| Compound | Symmetry | Functional | Result |
|---|---|---|---|
| KTlZnF4 | I4mm | HSE06 | computed smallest direct band-gap energy Eg,dir 5.21 eV; computed band gap in the presence of spin-orbit coupling 4.97 eV; computed minimum direct band gap with spin-orbit coupling 4.97 eV |
| K2NaRhBr6 | P21/c | r2SCAN+rVV10 | K 3p orbital occupancy per atom 6.0; occupied K 3p band center relative to the valence band maximum -12.28 eV; Rh 4d orbital occupancy per atom 7.8; occupied Rh 4d band center relative to the valence band maximum -1.88 eV; Br 4p orbital occupancy per atom 5.5; occupied Br 4p band center relative to the valence band maximum -1.91 eV |
| Y3Pd2Ga9 | Immm | r2SCAN | colour parameter L* 83; CIELAB red-green coordinate a* 0.00; CIELAB b* 3; chroma C* 3 |
| NbCuAl | Amm2, no. 38 | r2SCAN | niobium 4d density of states at the Fermi energy per eV per niobium atom 0.93; copper 3d density of states at the Fermi energy per eV per copper atom 0.15; aluminum 3p density of states at the Fermi energy per eV per aluminum atom 0.16 |
| ScZrAl₂ | Cmmm, no. 65 | r2SCAN | V/N 19 Å³ per atom |
| tetragonal YNbO4 | I41/a | r2SCAN shifted to the HSE06 gap | photon energy at which the direct absorption coefficient reaches 1 μm⁻¹ 5.65 eV; computed absorption onset relative to the band gap 0.19 eV; photon energy at which the direct absorption coefficient reaches 10 μm⁻¹ 5.82 eV; 589 nm absorption coefficient due to k-conserving transitions 0.00 per μm; ideal solar cell efficiency η (thickness L = 0.5 μm, direct absorption) 0.0 % |
| ZrF₄·3H₂O | P1̄, no. 2 | r2SCAN+rVV10 | DOS effective mass md* of the conduction band 11 m_e; effective conduction band density of states (300 K) 9.6e+20 cm^-3; CB1–CB2 separation 0.08 eV; hole effective mass mh* 36 m_e; density-of-states mass md* for holes 18 m_e; Nv at 300 K 1.9e+21 cm^-3 |
| Bi₂CdO₄ | I4₁/amd, no. 141 | r2SCAN | incompressibility 34 GPa |
| BaIrAs₂ | Cmcm, no. 63 | r2SCAN | As 4p orbital occupancy per atom 3.8; EF-referenced center of mass of the occupied As 4p partial DOS -3.42 eV |
| yttrium selenite | P6₃/m, no. 176 | HSE06 | computed band gap Eg 6.2 eV |
| C₃₀H₁₈F₁₂N₆P₂RhS₆ | C2/m, no. 12 | r2SCAN+rVV10 | F 2p orbital occupancy per atom 5.4; occupied F 2p band center relative to the valence band maximum -6.36 eV |
| HfMnB4 | Cmmm | r2SCAN | magnitude of the Mn spin magnetic moment with spin-orbit coupling 1.74 μB |